DFT results

With LDA, we obtain for the 4-formula-unit SrTiO3 perovskite supercell with 1 La substituted for Sr and 1 Al for Ti ((001) thin film with -2% in-plane biaxial strain, most stable arrangement tested, P2 phase, a ≤ b in pseudocubic notation) (remark: not checked against measurements; for one orientation of the dopants) a cell parameter a of 3.749 Å, a unit-cell dimension b of 3.749 Å, a c of 3.906 Å, a Vf.u. of 54.89 Å3 and a mean interoctahedral B–X–B bond angle of 169.7 °.
With r2SCAN-D4/SMD//B3LYP-D4, we obtain for F⁻-induced Si–O bond scission in Si(CH3)2(OH)–OSiH3 (low-k SiCOH cluster model) in aqueous solution (extra explicit waters: 3, etchant: 1 M, mechanism: associative) (remark: this method missed its lab check; the change with temperature is unreliable) a per-bond log10 TST rate (rate in s⁻¹) for 1 M etchant at T = 80 °C of 0.3.
With HSE06 (partly with r2SCAN force constants) + T-matrix, we obtain for a Zn atom occupying a Si lattice site in 3C-SiC (charge state -2) (remark: not checked against measurements; the defect's scattering is probably a little low; a weak resonance can come from the cell's size) a ν_res for phonon scattering of 5.3 THz.
Calculations on the etch step (*Si)2(*SiCl)GeCl + Cl2(g) → (*Si)2GeCl2 + *SiCl2 (Cl2 breaking the Ge-Si dimer bond) on Si0.5Ge0.5(100)-(2×1), with one Cl on each dimer atom (site with one Ge atom initially bonded to one Cl (2.16 Å) and three Si (2.40, 2.41, 2.46 Å), 1.22 nm² surface cell) with transition-state theory on RPBE//r2SCAN+rVV10 (remark: r2SCAN+rVV10 missed its lab check on barriers; a lower path may exist; one random arrangement of the alloy) yield a log10 of the pseudo-first-order rate constant in s⁻¹ per free site, from the gas at 1 Torr and 25 °C of -31.2, a log10 of the pseudo-first-order rate constant in s⁻¹ per free site, from the gas at 1 Torr and 250 °C of -16.9 and a log10 of the pseudo-first-order rate constant in s⁻¹ per free site, from the gas at 1 Torr and 600 °C of -9.2.
With PBE0-D3(BJ) on r2SCAN+rVV10 geometries, we obtain for the reaction Si-O + HCl → Si-Cl + H-O of one molecule with one Si-O bond in porous organosilicate glass (SiCOH) with two methyl groups to three Si (modelled as Si27C18O45H54) (at one 1.61 Å bond picked as typical, with the attacked Si bonded to 4 O, and the leaving O to 2 Si at an angle of 149° to the bond) (remark: the glass is a bond-switching model) a theoretical Eg(Γ) before the molecule arrives of 7.77 eV, a theoretical Γ–Γ gap of the periodic cell at the reactant-complex geometry of 7.74 eV, a theoretical E_LUMO − E_HOMO at Γ for the TS cell of 7.18 eV and a theoretical supercell band gap at Γ in the product state of 7.55 eV.
With ωB97M-V//r2SCAN+rVV10, we obtain for the reaction Zn(CH3)2* → Zn vacancy + Zn(CH3)2(g) at a top Zn atom (originally bonded to 5 F) on ZnF2(110) surface (1.65 nm² surface cell) (remark: not checked against measurements; a state may be metastable) an E_des(etch product) of 0.63 eV.
With r2SCAN, we obtain for In at the symmetric [1-210] tilt grain boundary with (10-11) boundary plane in hcp Ru (replacing Ru at the most open boundary site, coverage of one solute atom per 0.66 nm²) (remark: this method missed its lab check) a segregation energy ΔE_seg from a bulk Ru substitutional site (negative if bound) of -0.34 eV.
Calculations on a Sn atom occupying a Hf lattice site adjacent to a vacancy on the O sublattice in monoclinic HfO2 (charge -1, spin 1/2, on the O site with 3 Hf at a mean 2.08 Å, about C1 symmetry, nucleus: O with 3 Hf at 2.09 to 2.14 Å and 1 Sn at 2.44 Å, 2.44 Å from the atom with the most spin) with r2SCAN on HSE06 geometries yield a CQ(¹⁷O) of 0.41 MHz and a Voronoi spin population of the atom of 0.056 electrons.
With ωB97M-V//ωB97X-D3(BJ), we obtain for the gas-phase dissociative electron attachment e⁻ + SiH3(OEt) → SiH3 + OEt⁻ (remark: not checked against measurements) a thermodynamic threshold energy at 0 K of 3.13 eV.
Calculations on gaseous Te(SH)2 (name: bis(sulfanyl)tellurium) with ωB97M-V//ωB97X-D3(BJ) yield a proportion of Te 5p character in the extra electron's orbital in the optimised anion structure of 54 %, a proportion of S 3p character in the extra electron's orbital in the optimised anion structure of 41 % and a root-mean-square radius of the excess electron's orbital at the optimized anion geometry of 2.3 Å.
With PBE0-D3(BJ)//ωB97X-D3(BJ), we obtain for the precursor complex in the gas-phase ligand metathesis of RhCl(CO)2 with BH3 giving RhH(CO)2 and BH2Cl (2S+1 = 1) (remark: not checked against measurements) a 298 K enthalpy referenced to the isolated reactants of -94.8 kJ/mol.
With HSE06 ΔSCF on r2SCAN+rVV10 geometries, we obtain for Y2O3(111) (bixbyite, fluorinated, bridging F at 3.1 nm⁻²) (remark: its lab check passed, but had no case like this) a bulk-like O 1s binding energy at about 4 Å depth (vacuum-level reference, calibrated using one measured line) of 533.92 eV.
With r2SCAN, we obtain for a Ga atom (neighbours O at 1.80, 1.82 and 1.86 Å; nearest metal Ga at 2.83 Å; 1.83 Å from the defect) at an O vacancy (charge +1; the missing O was bonded to 3 Ga; nearest metals Ga at 1.8 Å, Ga at 1.8 Å, Ga at 2.4 Å, Ga at 3.3 Å and Zn at 3.4 Å) in amorphous In-Ga-Zn oxide (In:Ga:Zn = 1:2:1) (remark: not checked against measurements; a learned potential made the glass; this method's Ga and In couplings were 30 to 70% too small in two measured radicals; the isotropic part lacks core polarization; this form is never the stable one in HSE06) a Ga-69 isotropic HFCC of 488 MHz, a ⁶⁹Ga hyperfine tensor eigenvalue closest to zero of 442 MHz, a principal value of A(⁶⁹Ga) with the second-largest magnitude of 446 MHz and a principal ⁶⁹Ga hyperfine coupling constant of largest magnitude of 575 MHz.
With ωB97M-V//r2SCAN+rVV10, we obtain for butanethiol adsorbed on amorphous WO3 with 4.1 OH per nm² (a model of tungsten's native oxide) (1.46 nm² cell) (remark: not checked against measurements; one patch of a glass that a learned potential made) an adsorption energy for molecular (undissociated) adsorption, negative if favourable of -0.85 eV.
With r2SCAN+rVV10, we obtain for zinc blende Al0.75Sc0.25N with Zr on 18.8% of the cation sites and compensating vacancies on 6.25% of the cation sites (stress-free, one quasi-random Al24Sc12Zr9N48 cell) a cell volume divided by the number of cation sites of 24.48 Å3.
Calculations on Si3Ge (P-4m2) with Al on 6.25% of the Ge sites (7.5×10²⁰ cm⁻³) (ordered alloy, periodic array of neutral dopants, at the undoped r2SCAN lattice) with r2SCAN (remark: the same calculation in HSE06 missed its lab check) yield a spin-orbit-induced change in the Drude effective mass of the dopant-free host with the same number of holes in rigid bands of 5 %.
With ωB97M-V//r2SCAN+rVV10, we obtain for the reaction Mo(CO)6 → MoC6O6* (in which the surface's Si-O bond parts) on dried a-SiO2 with strained, exposed Si sites and 1.4 free OH/nm² (1.45 nm² supercell) (remark: not checked against measurements; one patch of a glass that a learned potential made; the slab has a lower form) a final-state energy with products adsorbed, relative to reactants at infinite separation of -0.12 eV.
With harmonic transition-state theory on rev-vdW-DF2, we obtain for the reaction Si2H6* → 2 SiH3* on Si-terminated C54-TiSi2(111) precovered with 3.7 N(CH3)2 per nm² (1.36 nm² cell) (remark: this method missed its lab check on clean surfaces' barriers; the layer rearranges into a higher form than its reference, and a lower one may exist) a 300 °C reverse rate constant per site at unit coverages, log10(k/s⁻¹) of 5.9 and a log10 of the reactive sticking coefficient at 300 °C, neglecting site blocking by the layer of -8.4.
With DD-RSH-CAM, we obtain for Al at an interstitial site in B-Ta2O5 (remark: a lower state may be missing; this method missed its lab check on levels) a free-to-bound emission linewidth at room temperature (hole capture in charge state +2) of 0.73 eV.
Calculations on the 90° Shockley partial dislocation on the basal plane in InN in P63mc, No. 186 (Burgers vector 1/3⟨1-100⟩, line along ⟨11-20⟩, glide plane (0001), core structure: glide set, with the double-period reconstruction, dipole array with cores 17 Å apart) with r2SCAN (remark: not checked against measurements; the cell has little or no gap, so it may not be converged) yield a most acute bond angle at the nitrogen core of 87 ° and a max. bond angle, N dislocation core of 135 °.
With r2SCAN, we obtain for the wurtzite polymorph of GaN ((0001) thin film under -3% biaxial strain) (remark: not checked against measurements) a kt² of 0.4 %.
Calculations on gaseous AlCl3(NH3) (name: amminetrichloroaluminium) with ωB97X-D3(BJ) yield a zero-point energy of 1.212 eV, a lowest vibrational frequency in the harmonic approximation of 94 cm⁻¹ and a maximum harmonic wavenumber ν̃_max of 3594 cm⁻¹.
Calculations on a Pca2_1 Hf0.5Zr0.5O2 (100) slab in vacuum (6 cation layers) (c-axis polarization, plane-by-plane Hf/Zr alternation, top and bottom each with 2 NH in place of O per 26 Å² cell) with HSE06 on r2SCAN+rVV10 geometries (remark: not checked against measurements; sensitive to the arrangement of H; the k-mesh can miss a band edge) yield an IE (positive polar face) of 5.79 eV, an ionization energy of the negative polar surface of 5.97 eV, an electron affinity (EA) on the face with positive polarisation charge of 1.71 eV, an electron affinity (negative polarization face) of 1.89 eV and a theoretical VBM–CBM gap (counting any surface states) of 4.1 eV.
Calculations on gaseous Rh(NMe2)3 (name: tris(dimethylamido)rhodium) with ωB97M-V//ωB97X-D3(BJ) (remark: not checked against measurements; spin-contaminated) yield a vertical detachment energy of the anion of 1.69 eV.